Calculated properties

Task: estimate the result of a mean-field microkinetic model on rev-vdW-DF2 (worse than guessing on published processes) for thermal ALD of CoSi2 on Si-terminated CoSi2(111) from CoCp(CO)2, then SiH2I2 (doses: 10 Pa for 2 s then 100 Pa for 10 s, with 5 s purges) (remark: this model missed its lab check; growth from the precursor alone may be false; the model has no sink for the precursor's carbon, so any that stays limits growth; some by-products' volatility is assumed; no growth of CoSi2, with solid C favoured; that may be false, as this functional puts deposition too far uphill; not yet steady).
Answer: net Si growth per cycle (200 °C) 0.014 atoms/nm²